Calculations on YTi2Ga2 (I4/mmm, no. 139) with r2SCAN yield an elastic stiffness constant C11 of 112 GPa, an elastic stiffness constant C12 of 89.0 GPa, an elastic stiffness constant C13 of 62.8 GPa, an elastic stiffness constant C33 of 183 GPa, an elastic stiffness constant C44 of 70.7 GPa and an elastic stiffness constant C66 of 73.4 GPa. With r2SCAN, we obtain for Y6Pd13Al4 (Im-3m, no. 229) a CIELAB lightness L* of 75, an a* coordinate in CIELAB color space of 7, a CIELAB b* of 3 and a chroma C* of 7. With r²SCAN shifted to the HSE06 gap, we obtain for Na2Cr2O7 (P-1, no. 2) a direct optical absorption onset E_onset at 1 μm⁻¹ of 4.10 eV, a computed absorption onset energy minus bandgap of 0.08 eV, a direct optical absorption onset E_onset at 10 μm⁻¹ of 4.21 eV, a direct absorption coefficient at 589 nm of 0.00 per μm and a theoretical maximum power conversion efficiency of a 0.5 μm thick solar cell from direct absorption of 0.0 %. With r2SCAN, we obtain for CsPtIO6 (P312, no. 149) a mean Cs Bader volume of 37.0 Å³, a mean Pt Bader volume of 12.9 Å³, a mean I Bader volume of 9.1 Å³ and a mean O Bader volume of 15.1 Å³. With r2SCAN, we obtain for ScCo2Al (Pmma, no. 51) a density of states at the Fermi energy of 0.65 per eV per atom. With r2SCAN, we obtain for LaZn3 (Cmcm) a number of electrons in occupied 5d states per La atom of 3.1, a centroid of the occupied La 5d PDOS (E_F = 0) of -1.94 eV, a number of electrons in occupied 4f states per La atom of 0.2, a centroid of the occupied La 4f PDOS (E_F = 0) of -1.20 eV, a number of electrons in occupied 3d states per Zn atom of 10 and a centroid of the occupied Zn 3d PDOS (E_F = 0) of -7.25 eV. Calculations on NiCoP2O7 (C2, no. 5) with r²SCAN+U yield a Néel temperature of 9.5 K, a T_MF of 16 K, a Curie–Weiss θ of -14 K, a bandwidth of the spin-wave dispersion of 5.2 meV, a spin-wave velocity v_sw (maximum) of 1.6 km s⁻¹ and a minimum spin-wave velocity of 0.38 km s⁻¹. Calculations on Y2ZnSnGe (Pmmn, no. 59) with HSE06 yield a computed E_gap of 0.0 eV. Calculations on Sr4CuMn2O9 (P1, no. 1) with r²SCAN+U yield a mean Sr Bader volume of 16.1 Å³, a mean Cu Bader volume of 11.5 Å³, a mean Mn Bader volume of 6.5 Å³ and a mean O Bader volume of 13.2 Å³. Calculations on ZrTa5C5 (C2/m, no. 12) with r2SCAN yield a DOS at E_F with SOC of 0.27 per eV per atom and an E_coh with spin-orbit coupling of 8.12 eV atom⁻¹. With r2SCAN, we obtain for 193Ir Mössbauer spectroscopy of ZrIrPdIn (F-43m, no. 216) an Ir isomer shift δ (vs. Ir metal) of 0.72 mm/s and an Ir Mössbauer ΔE_Q of 0.00 mm/s. With r2SCAN, we obtain for Rb4PaF10 (C2/m, no. 12) an electron effective mass of 12.00 m₀. With r2SCAN, we obtain for Ti3Al4C6 (R-3m, no. 166) a worst-axis ρ_0λ of 482 ×10⁻¹⁶ Ω m². Calculations on Sr2PdPt3As4 (P-4m2, no. 115) with r2SCAN yield an ε′(633 nm) of -6.2 and an imaginary permittivity ε″ at 633 nm of 9.5. With r2SCAN, we obtain for ordered Sr0.8Ca0.2O (I4/m, no. 87) a mean Sr Bader volume of 16.8 Å³, a mean Ca Bader volume of 12.5 Å³ and a mean O Bader volume of 17.1 Å³. Calculations on Sr3LaTi2O8 (P1, no. 1) with r²SCAN+U yield an atomic volume of 14 Å³/atom. Calculations on Ba2Pd4Ge3Sb (P-4m2) with r2SCAN yield a hyperbolic bandwidth of 0.00 eV and an interband ε_2 averaged over 800–2500 nm of 34. With r²SCAN+rVV10, we obtain for KNaRuCl6 (P-31c) a magnitude of the Na quadrupole coupling constant of 1.05 MHz, a maximum sodium nuclear quadrupole resonance (NQR) frequency of 0.529 MHz, a main component V_zz of the EFG tensor at Ru of 21.5 ×10²¹ V/m², a Ru quadrupolar asymmetry parameter η_Q of 0.05, a magnitude of the Ru quadrupole coupling constant of 239 MHz and a maximum ruthenium nuclear quadrupole resonance (NQR) frequency of 71.6 MHz. With r²SCAN+rVV10, we obtain for Ni2Al2Se5 (P-3m1, no. 164) a formation energy of -0.7 eV atom⁻¹. Calculations on Sr2Pt3AuGe4 (P-4m2, no. 115) with r2SCAN yield a first-neighbor distance r(Pt–Ge) of 2.51 Å, a first-neighbor distance r(Au–Ge) of 2.60 Å and a first-neighbor distance r(Sr–Ge) of 3.33 Å. Calculations on Ti2CuIn (P4/mmm, no. 123) with r2SCAN yield a reflectance at 450 nm of 48 %, a reflectance at 550 nm of 52 %, a reflectance at 633 nm of 50 % and a reflectance at 650 nm of 50 %. With r2SCAN, we obtain for Cu4ZrSe4 (I-42m, no. 121) an energy above the convex hull of 53 meV atom⁻¹, an energy of cohesion of 4.08 eV atom⁻¹ and a crystal density of 5.86 g/cm^3. Calculations on TiSbTe (Immm, no. 71) with HSE06 yield a computed E_gap of 0.0 eV. Calculations on Mg2IrGe2 (C2/m, no. 12) with r2SCAN yield a mean Mg Bader volume of 6.4 Å³, a mean Ir Bader volume of 28.7 Å³ and a mean Ge Bader volume of 24.0 Å³.